Zr3Rh2Cu (Cmmm) by r2SCAN => formation energy -0.59 eV per atom